compound, symmetry, case, method, remark, spin-up minus spin-down electron count in the atom's Voronoi cell [electrons]
diamond cubic Si, Fd-3m, "Zn on Si's site next to interstitial Cu, charge +1, spin 1, about C3v symmetry, nucleus: Si with 4 Si at 2.35 Å, 3.83 Å from the atom with the most spin, mean of 3 alike", r²SCAN on HSE06 geometries, the ground state is unsure; probably depends on the cell's size, 0.030
4H-SiC, -, "complex formed by O at the C position and a Si-site vacancy, 4H polytype, charge +1, spin 3/2, on the hexagonal site of C and the quasi-cubic site of Si, about Cs symmetry, nucleus: Si with 4 C at 1.84 to 1.89 Å, 1.84 Å from the atom with the most spin, mean of 3 alike", r²SCAN on HSE06 geometries, a state with opposed spins is lower; not HSE06's ground state, 0.005